RPBE gives a single Ir adatom on fcc Co(100) an adatom–Co bond length (shortest) at the lowest-barrier diffusion transition state of 2.30 Å, a h_TS of the easiest hop (zero at the clean surface's outermost atom) of 1.81 Å, a Bader charge in the transition state (TS) of the easiest hop of -0.46 e and an adatom local spin magnetic moment, magnitude, by Hirshfeld analysis at the saddle of the minimum-barrier hop of 1.53 μ_B.
DFT-r2SCAN predicts that H_i in a-In-Ga-Zn-O (In:Ga:Zn = 2:1:1) (averaged over O sites coordinated by 1 In, 1 Ga and 1 Zn) (remark: a learned potential made the glass; not checked against measurements) has a site energy relative to the O-site mean in charge state +1 of -0.18 eV.
HISS gives a Si dangling bond (backed by three Si, a model of the Pb1 centre) with added O near the interface of Si4O5N2 on (001)-oriented Si (1.1 angstroms inside the silicon from interface 2) (remark: one site in one model; a lower structure may be missing; the passivant also bonds to other atoms; a nearby site is lower; a lower state of another sort isn't counted; includes a wider rearrangement of the stack; the same calculation in HSE06 missed its lab check) a Fermi energy relative to the Si VBM at which charge states +1 and -1 are equally stable of 0.22 eV.
HSE06 on r2SCAN geometries predicts that an O atom (bonded to 2 Ga and 1 Zn; to 1 In, 1 Ga and 1 Zn without the defect; 3.45 Å from the defect) at interstitial H (charge -1; as a hydroxyl; nearest metals Ga at 2.4 Å, In at 2.5 Å, In at 2.7 Å, In at 2.9 Å and In at 3.1 Å) in glassy InGaZnO4 (remark: such values missed their lab check; a learned potential made the glass; metals trap two of the electrons, and in HSE06 such forms are almost never as stable as charge +1; includes a lasting rearrangement of the glass) has a C_Q(¹⁷O) of 4.58 MHz.
PBE0-D3(BJ)//ωB97X-D3(BJ) gives gaseous MoMeF5 (name: pentafluoro(methyl)molybdenum) (remark: not checked against measurements) an ionisation energy (vertical) of 11.75 eV, a first adiabatic ionization energy (cation relaxes to a rearranged structure) of 8.49 eV, a vertical EA of 2.91 eV, an EA (adiabatic) of 3.47 eV and an anion vertical electron detachment energy (VEDE) of 4.06 eV.
r2SCAN on HSE06 geometries gives indium replacing zinc adjacent to a zinc vacancy in wurtzite ZnO (charge +1, spin 1, about Cs symmetry, nucleus: O with 3 Zn at 1.91 to 1.94 Å, 3.56 Å from the atom with the most spin) a nuclear quadrupole coupling constant of ¹⁷O of 2.22 MHz and a site spin magnetisation (Voronoi-cell integration) of 0.080 electrons.
B2GP-PLYP-D3(BJ)//ωB97X-D3(BJ) gives the unimolecular decomposition of GaFBr(g) to GaBr(g) and F(g) (remark: not checked against measurements) a bond dissociation energy (BDE) at 0 K of 3.15 eV.
rev-vdW-DF2 gives C* on Ir(211) with 3.7 pre-adsorbed O* per nm² (slab area 1.09 × 10⁻¹⁴ cm² per cell) (remark: this method missed its lab check on clean surfaces) an E_f (vs. CH4(g), H2(g)) of 1.77 eV and a change in adsorbate binding energy from the clean surface (positive = weakened, negative = strengthened) of 0.50 eV.